Calculated properties

PET-MAD run on ScPt₂Al (space group P6₃/mmc, hexagonal), temperature: 1600 finished: CTE anisotropy Δα (max − min over a, b and c) between 300 K and 1600 K, from MD using a universal MLIP = 10.0 ppm/°C